silanol-terminated SiO2 (α-cristobalite, (101) face) with 4.9 single ≡Si–OH sites per nm², C atom (in C3NiO3; bonded to O and Ni; one of 3 alike) of the adsorbed product of the step Ni(CO)4 → Ni(CO)3* + CO, areal coverage of 0.61 per square nanometer
functional: HSE06 ΔSCF on r2SCAN+rVV10 geometries
remark: its lab check passed, but had no case like this; the product may have lower forms; less sure, as electrons probably drifted into a level that the hole pulls down
core-level C 1s binding energy (from the vacuum level of the adsorbate-free surface, calibrated to one measured line): 293.31 eV

pristine MgO(100), C atom (bonded to 3 H and C; one of 3 alike) of intact adsorbed GaEt3, areal coverage of 0.71 per square nanometer
functional: r2SCAN ΔSCF on r2SCAN+rVV10 geometries
remark: its lab check passed, but had no case like this
core-level C 1s binding energy (from the vacuum level of the adsorbate-free surface, calibrated to one measured line): 289.12 eV

bare β-Si3N4(0001), C atom (in C6H14NSi; bonded to H, N and 2 C; one of 2 alike) of reacted SiH3(NiPr2) (split into C6H14NSi (on N and Si), H (on Si) and 2 × H (on N)), coverage 0.67 per nm²
functional: HSE06 ΔSCF on r2SCAN+rVV10 geometries
remark: its lab check passed, but had no case like this; the surface is metastable, as it has a lower form; other products may be lower
core-level C 1s binding energy (from the vacuum level of the adsorbate-free surface, calibrated to one measured line): 291.11 eV

α-Al2O3 (0001) (hydroxylated, bridging OH: 15.3 nm⁻²), C atom (bonded to 3 H and C; one of 6 alike) of intact adsorbed Al(OiPr)3, areal coverage of 0.73 per square nanometer
functional: PBEsol ΔSCF on r2SCAN+rVV10 geometries
remark: its lab check passed, but had no case like this
core-level C 1s binding energy (from the vacuum level of the adsorbate-free surface, calibrated to one measured line): 289.23 eV